DFT results

Within RPBE//r2SCAN+rVV10, the reaction SiH4(g) → SiH3* + H* (dissociative adsorption; SiH3 goes to the Si atom and H to the Ge atom) at the two atoms of one dimer (bare Si and bare Ge) on clean Si0.5Ge0.5(001)-(2×1) strained to Si (−2.0%) (lateral cell area of 2.36 nm²) (remark: r2SCAN+rVV10 missed its lab check on barriers; one random arrangement of the alloy) is found to have an activation energy from the adsorbed state of 0.43 eV, an ETS − E(separated reactants) of 0.66 eV, a backward reaction barrier of 1.88 eV and a maximum uphill energy along the reaction pathway, from any state to any later one of 0.66 eV. The reaction Si-H* + InMe3 → Si-InMe2* + CH4 (ligand exchange on a hydrogen-ended surface) on H-terminated Si(100)-(2×1) with one H per dimer atom (lateral cell area of 1.18 nm²) was studied in r2SCAN+rVV10 (remark: not checked against measurements), where its activation energy from the adsorbed state equals 1.02 eV, its ETS − E(separated reactants) equals 0.54 eV, its barrier for the back reaction of the adsorbed products equals 1.96 eV and its maximum uphill energy along the full pathway through desorption, from any state to any later one equals 1.02 eV. The etch step (*O)3Hf(OH) + HCl(g) → (*O)3HfCl + H2O(g) (HCl replacing OH; Hf in place of the reacting Si atom) on α-cristobalite SiO2(101) with 4.9 single silanols per nm² (1.63 nm² cell) was studied in HSE06-D3(BJ)//r2SCAN+rVV10 (remark: r2SCAN+rVV10 missed its lab check on barriers; a higher saddle may lie on the way; the saddle covers only a later part of the step), where its activation energy barrier with the start of the path taken as zero equals 0.53 eV, its energy of the transition state with respect to the infinitely separated reactants equals -0.95 eV and its largest forward energy span between any two states of the reaction profile, including desorption equals 1.02 eV. Within RPBE//r2SCAN+rVV10, the etch step (*N)2SiF2 + HF(g) + iPrOH(g) → (*N)SiF3 + *NH + CH3(CH(CH3)(OH))(g) (HF breaking the Si-N back bond, with iPrOH as the proton's relay; once the site has reacted with 1 HF; the site also has a dative bond to *NH2) on β-Si3N4(0001) with 6.0 NH2 and 6.0 NH per nm² (1.50 nm² cell) (remark: r2SCAN+rVV10 missed its lab check on barriers; a lower adsorbed state, with the proton already passed, may exist; a lower path may exist) is found to have an activation energy from the adsorbed state of 1.75 eV.